A C atom (in C5H7O2; bonded to O and 2 C; one of 2 alike) of reacted acetylacetone (enol) (split into C5H7O2 (on Ti) and H (on O)) on bare TiO2 rutile (110) surface (surface coverage 0.87 nm⁻²) was studied in r²SCAN ΔSCF on r²SCAN+rVV10 geometries (remark: other products may be lower), where its core-level C 1s binding energy (from the vacuum level of the adsorbate-free surface, calibrated to one measured line) equals 292.89 eV.
A Ga atom (bonded to 5 O; 3.64 Å from the defect) at interstitial H (charge -1; as H on metal; nearest metals Ga at 1.5 Å, Ga at 2.6 Å, Ga at 2.9 Å, In at 2.9 Å and Ga at 3.0 Å) in amorphous In-Ga mixed oxide with a molar In-to-Ga ratio of 1:1 was studied in HSE06 on r²SCAN geometries (remark: such values missed their lab check; a learned potential made the glass; usually not the lowest form at this charge; includes a lasting rearrangement of the glass), where its quadrupole coupling C_Q of ⁷¹Ga equals 21.4 MHz.
Within HSE06 hybrid DFT, an N vacancy near the interface of pseudomorphic Al0.5Ga0.5N on GaN(0001) (4.1 Å into the Al0.5Ga0.5N from interface 2, the N face, (000-1), of GaN against Al0.5Ga0.5N, at a site bonded to 2 Al + 2 Ga, Fermi level at the VBM of GaN, against N2 molecules) (remark: one site in one model; not checked against measurements) is found to have a formation energy (charge +3) of 1.20 eV, a formation energy (charge +2) of 1.62 eV, a formation energy (charge +1) of 1.95 eV, a formation energy (charge 0) of 5.06 eV and a formation energy (charge -1) of 8.44 eV.
The band of the antisymmetric deformation of CH3 bonded to Si (6 modes per cell) at the reacting site before the step O-SiMe3* + ZrCp(NMe2)3 → O-Zr(C5H5)(NMe2)2* + SiMe3(NMe2) (earlier: SiMe3(NMe2) binds at O-H and loses NMe2 as HNMe2) on Q³ α-cristobalite SiO2(101) surface (4.9 SiOH nm⁻²) (1.6 nm² supercell) was studied in rev-vdW-DF2 (remark: not checked against measurements), where its infrared intensity (per cell, field normal to the surface) equals 8.1 km/mol.
Within HSE06 hybrid DFT, Bi_Y in YAG (Al5Y3O12) (space group Ia-3d) (atoms exchanged with reservoirs of the pure elements) (remark: a hybrid suits this metal reservoir poorly; not checked against measurements) is found to have a formation energy with Fermi level in mid gap of 7.25 eV, a most stable charge with Fermi level in mid gap of 0.00 e, a formation energy with Fermi level at valence band top (charge +2) of 4.75 eV, a formation energy with Fermi level at valence band top (charge +1) of 5.85 eV and a formation energy with Fermi level at valence band top (charge 0) of 7.25 eV.
Ordered Ti-for-Ru substitution (1 per 16 Ru sites) in Ru (space group P63/mmc) (electrically neutral P-6m2 cell of Ru15Ti, tensile test along [0001], fully relaxed apart from the imposed strain) was studied in DFT (PBEsol), where its true tensile stress (at 1% tensile strain) equals 5.43 GPa, its true tensile stress (at 2.5% tensile strain) equals 12.9 GPa, its true tensile stress (at 5% tensile strain) equals 23.7 GPa, its true tensile stress (at 7.5% tensile strain) equals 32.5 GPa, its true tensile stress (at 10% tensile strain) equals 38.0 GPa and its true tensile stress (at 11.2% tensile strain) equals 39.0 GPa.
Within DFT (PBEsol), Ru-for-Si substitution at the (112)[1-10] symmetric tilt grain boundary in WSi2 with the C11b structure (1 solute atom per 0.82 nm²) (remark: not checked against measurements; the solute relaxes over 1 Å off that site) is found to have a segregation energy from a substitutional site in bulk WSi2 (negative if bound) (most stable site) of -2.21 eV.
The removal of one surface atom as Ni(g) on nitrogen-modified NiSi(010) (initially bare, 7.1 adsorbed N/nm², Pnma indexing with b as the smallest lattice constant) (surface unit cell of 1.13 nm²) was studied in r²SCAN+rVV10 (remark: not checked against measurements; a rebuilt layer, which a real surface needn't reach; an upper bound; the starting surface has a lower form), where its removal energy (at the easiest site found, with any ligands taken from the surface) equals 6.56 eV.
Within r2SCAN meta-GGA, an O atom (bonded to 4 In and 1 Zn; 3.46 Å from the defect) at an O vacancy (charge +2; the missing O was bonded to 2 In and 1 Zn; nearest metals Zn at 2.3 Å, In at 2.5 Å, In at 2.9 Å, Zn at 3.2 Å and In at 3.2 Å) in amorphous In-Zn oxide (In:Zn = 5:1) (remark: not checked against measurements; a learned potential made the glass; without the cell's charged background, about 0.2 eV higher per unit of positive charge; with the core hole its sign may differ) is found to have an initial-state O 1s binding-energy shift (relative to its element's mean in the defect-free film) of 0.26 eV and an initial-state O 1s binding-energy shift (relative to the same atom without the defect) of 0.08 eV.
Ar_i in TiC (space group Fm-3m) (alternative low-energy site, Ar kicks out a host C atom and occupies its site, coordinated by 6 Ti and 13 C, 0.06 Å from the nearest ideal C position, with host C displaced off-lattice) was studied in r2SCAN meta-GGA (remark: rough, from a coarse k-mesh), where its relaxation volume equals 21.6 Å³.
Within r2SCAN meta-GGA, diffusion of the pair of substitutional Mn and a vacancy on Al sites in bulk CsCl-type IrAl (remark: not checked against measurements) is found to have a migration barrier of 3.12 eV.
the reaction HF + SiH2(NH2)2 → SiHF(NH2)2 + H2 in aqueous solution (purely implicit solvation in pure water, undissociated molecules at 1 M) was studied in r²SCAN-D4/SMD//B3LYP-D4 (remark: checked against only a few measurements; the continuum hydrates HF too weakly), where its Gibbs energy of reaction at 25 °C equals -139.0 kJ/mol.
Within LAK on r²SCAN geometries, a Ga atom (bonded to 4 O; 2.92 Å from the defect) at an O vacancy holding one H (charge -1; as H on metal; the missing O was bonded to 1 In, 2 Ga and 1 Zn; nearest metals Ga at 1.8 Å, In at 1.9 Å, Ga at 2.3 Å, Zn at 2.3 Å and Ga at 3.5 Å) in a-InGaZnO (In:Ga:Zn = 3:2:1) (remark: such values missed their lab check; a learned potential made the glass; metals trap two of the electrons, and in HSE06 such forms are almost never as stable as charge +1; the sign means little, as η is near 1) is found to have a quadrupole coupling C_Q of ⁷¹Ga of 6.1 MHz.
Within PBEsol ΔSCF on r²SCAN+rVV10 geometries, a C atom (in C8H24N4Ta; bonded to 3 H and N; one of 8 alike) of the adsorbed product of the step O-H* + Ta(NMe2)5 → O-Ta(NMe2)4* + HNMe2 on hydroxylated wurtzite ZnO(10-10), with 3.0 terminal OH, 3.0 bridging OH and 3.0 H2O per nm² (coverage 0.75 per nm²) (remark: not checked against measurements; the product may have lower forms) is found to have a core-level C 1s binding-energy shift (relative to C bonded to 3 H and N in gaseous Ta(NMe2)5) of -0.92 eV.
A Ga atom (neighbours O at 1.90, 1.91, 1.98 and 1.98 Å; H at 1.59 Å; nearest metal Ga at 2.89 Å; 1.59 Å from the defect) at interstitial H (charge -1; as H on metal; nearest metals Ga at 1.6 Å, Ga at 2.5 Å, Zn at 2.6 Å, Ga at 2.9 Å and Ga at 3.1 Å) in amorphous Ga-Zn mixed oxide with a molar Ga-to-Zn ratio of 2:1 was studied in LAK on r²SCAN geometries (remark: such values missed their lab check; a learned potential made the glass; usually not the lowest form at this charge), where its quadrupole coupling C_Q of ⁷¹Ga equals -21.8 MHz and its field-gradient asymmetry η equals 0.61.
Si nitride Si-N scission by HF (Si(OH)3-NHSiH3 cluster, aqueous phase) (microsolvated by 2 extra waters, 1 mol/L etchant, associative route) was studied in LC-ωPBE-D3(BJ)/SMD//B3LYP-D4 (remark: this method missed its lab check; ωB97M-V's Si-N barriers are far below those from measured etch rates), where its Gibbs energy barrier at 25 °C (largest rise from the reactants or any minimum reached first) equals 58.7 kJ/mol and its log10 of the Eyring rate per bond in s⁻¹ (25 °C, 1 mol/L of etchant) equals 2.5.
The V_O-Sc_Mg complex in periclase (MgO) (charge 0, spin 1/2, about C2v symmetry, nucleus: Sc with 5 O at 2.13 to 2.25 Å, part of the defect and with the most spin) was studied in PBEsol on HSE06 geometries, where its net spin on the atom (in its Voronoi cell) equals 0.602 electrons.
A C atom (bonded to 2 C and O, and to Al of the surface) of intact adsorbed hexafluoroacetylacetone (enol) on bare Al(111) surface (surface coverage 0.91 nm⁻²) was studied in r²SCAN on r²SCAN+rVV10 geometries, where its Bader charge of C (ground state) equals -0.03 e, its Bader charge of C (with the core hole, counting its charge) equals -0.74 e and its adsorbate's gain of Bader electrons with the core hole (which overstates the charge transfer) equals 0.52.
Bi_Ga in zinc-blende GaAs (spin-polarized, total moment 0 μB at charge state +2 and 1 μB at charge state +1) was studied in HISS (remark: from an extrapolated curve; such barriers missed their lab check, and real ones can be far lower), where its classical capture barrier from the configuration-coordinate curves (electron capture at charge +2) equals 1.70 eV.
the gas-phase oxidative addition Co(CO)3 + CH4 → CoH(CH3)(CO)3 was studied in r²SCAN-D4//ωB97X-D3(BJ) (remark: the same calculation in ωB97M-V missed its lab check on activation energies), where its activation enthalpy at 298 K (from separated reactants, doublet path) equals 64.2 kJ/mol.
initially bare Rh(111), after adsorbing 5.4 S per nm² (0.75 nm² cell) was studied in r²SCAN+rVV10 (remark: from a provisional projection; r2SCAN+rVV10's magnetism here may be an artefact), where its mean S-Rh ICOHP (added S bonded to 3 Rh, in an fcc hollow) equals -3.34 eV and its mean S-Rh bond order ICOBI (added S bonded to 3 Rh, in an fcc hollow) equals 0.57.
the reaction Al(hfac)(CH3)2* → Al(CH3)2* + hfac* on Al/Cu-terminated θ-CuAl2(101) (hfac: hexafluoroacetylacetonate) was studied in harmonic transition-state theory on optB88-vdW//rev-vdW-DF2 (remark: the same calculation in rev-vdW-DF2 missed its lab check on barriers; the surface itself rearranges; no saddle, and the path may rise further), where its log10 of the backward rate constant in s⁻¹ (300 °C, per site at unit coverages) equals 11.6.
Within a collision-limit estimate on ωB97M(2)//PBE0-D3(BJ), the gas-phase reaction [IrCl(CO)2]2 → 2 IrCl(CO)2 (remark: not checked against measurements) is found to have a log10 of an upper bound on the high-pressure rate constant in s⁻¹ (200 °C) of -9.3, a log10 of an upper bound on the high-pressure rate constant in s⁻¹ (300 °C) of -4.2 and a log10 of an upper bound on the high-pressure rate constant in s⁻¹ (400 °C) of -0.7.
Within ωB97M-V//r²SCAN+rVV10, ZnEt2 adsorbed on a free monolayer of MoSe2 (undissociated, 0.66 molecules/nm²) (remark: not checked against measurements) is found to have an adsorption energy (negative if bound) of -0.59 eV.